* orthorhombic Al3 Nb1 Ru3 Ti1 in No. 25: r2SCAN volume 14.8 A^3/atom